alpha-PbO2-type magnesium dihydride, Pca2_1 starting structure / LDA (VWN) (remark: doubtful: it includes the strain energy of another functional's geometry) / total energy with respect to the rutile-type structure: -2.45 meV atom⁻¹
PtO2 (platinic oxide) (Fm-3m, No. 225) / LDA (remark: doubtful: it includes the strain energy of another functional's geometry) / total energy with respect to the rutile-type structure: 402.1 meV atom⁻¹
pyrite-type ruthenia / PBE (remark: doubtful: it includes the strain energy of another functional's geometry) / total energy with respect to the rutile-type structure: 74.86 meV atom⁻¹
anatase iridium(IV) oxide (I41/amd, No. 141) / LDA (remark: doubtful: it includes the strain energy of another functional's geometry) / total energy with respect to the rutile-type structure: 337.5 meV atom⁻¹
SnO2 (tin(IV) oxide) (P6222, No. 180) / LDA (remark: doubtful: it includes the strain energy of another functional's geometry) / total energy with respect to the rutile-type structure: 659.6 meV atom⁻¹
GeO2 (germanium(IV) oxide) (I41/amd, No. 141) / MACE-MPA-0 (machine-learned potential) / total energy with respect to the rutile-type structure: 51.34 meV atom⁻¹
quartz (silicon(IV) oxide) (P3221, No. 154) / LDA / total energy with respect to the rutile-type structure: -4.12 meV atom⁻¹